DFT results

crystal & space group & system & functional & lattice thermal conductivity [W/(m K)] & isotopically pure lattice thermal conductivity [W/(m K)] & lattice thermal conductivity in 100 nm grains [W/(m K)] & lattice thermal diffusivity [mm²/s] & isochoric heat capacity [MJ/(m³ K)] & heat capacity weighted anharmonic linewidth percent of frequency \\
\hline
La2AgP2O & C2/m & at 300 K & r2SCAN & 2.8 & 2.8 & 2.0 & 1.6 & 1.79 & 2.2 \\